Calculated properties

| formula | case | method | remark | result |
|---|---|---|---|---|
| Si$_{28}$B$_6$P$_4$O$_{75}$ model of BPSG with three B and two P for every 14 Si | reaction B-O + H2S → B-SH + H-O of one molecule with one B-O bond, 3 typical bonds, averaged | r2SCAN+rVV10 | barely checked against measurements; the glass is a bond-switching model; probably about 0.2 eV too low, to judge by coupled cluster on molecules; at some sites the attacked bond doesn't fully break | barrier height ΔE‡ relative to the infinitely separated molecule and glass 1.81 eV; activation energy relative to the molecule's lowest-energy state next to the bond 1.89 eV |
| amorphous SiO2 with 4.1 OH per nm² | etch step (*O)SiF3 + HF(g) + NH3(g) → *OH + NH3(g) + SiF4(g) (HF breaking the last Si-O back bond, with NH3 as the proton's relay; once the site has reacted with 2 HF), at a site where one Si atom starts bonded to F at 1.57, F at 1.57, F at 1.57, O at 1.59 Å, 1.45 nm² cell | RPBE//r2SCAN+rVV10 | r2SCAN+rVV10 missed its lab check on barriers; a higher saddle may lie on the way; a lower path may exist; a structure isn't fully relaxed; one patch of a glass that a learned potential made; one site of one small amorphous model; the saddle covers only a later part of the step; the saddle may be that of another motion; the surface is metastable, as it has a lower form | saddle-point energy relative to the separated reactants -0.36 eV |
| As$_2$Se$_3$ in the amorphous state | reaction Se-Se + H2 → Se-H + H-Se of one molecule with one Se-Se bond, at one typical 2.37 Å bond, attacked Se bonded to 1 Se and 1 As, leaving Se bonded to 1 Se and 1 As at 101° to the bond | PBE0-D3(BJ) on r2SCAN+rVV10 geometries | barely checked against measurements; a learned potential made the glass; other bonds change too; probably about 0.2 eV too low, to judge by coupled cluster on molecules | barrier height ΔE‡ relative to the infinitely separated molecule and glass 2.06 eV; activation energy relative to the molecule's lowest-energy state next to the bond 2.06 eV |
| Si$_2$N$_2$O in the amorphous state | reaction Si-N + CH3OH → Si-OCH3 + H-N of one molecule with one Si-N bond, 3 typical bonds, averaged | r2SCAN+rVV10 | barely checked against measurements; a learned potential made the glass; probably about 0.2 eV too low, to judge by coupled cluster on molecules; at some sites the attacked bond doesn't fully break | barrier height ΔE‡ relative to the infinitely separated molecule and glass 3.11 eV |